Simulation summary

- 2H-aluminium nitride, point defect Ru_Al, charge +2, spin 1/2, about Cs symmetry, nucleus: Al with 4 N at 1.85 to 2.01 Å, 3.03 Å from the atom with the most spin: PBEsol on HSE06 geometries e²qQ/h of ²⁷Al 12.5 MHz, Voronoi spin population of the atom 0.014 electrons
- corundum (aluminum(III) oxide), Ga_Al–Zn_Al, charge 0, spin 1/2, about C1 symmetry, nucleus: Al with 6 O at 1.85 to 1.96 Å, 1.92 Å from the atom with the most spin: r2SCAN on HSE06 geometries (remark: HSE06, which gave the structure, may spread the hole too far) e²qQ/h of ²⁷Al 2.79 MHz, Voronoi spin population of the atom -0.004 electrons